DFT results

* ordered Mg0.4Cd0.6S0.6Se0.4 (space group R3m), -1.5% biaxial strain in the (0001) plane: OFR2 mean atomic volume 25 Å³/atom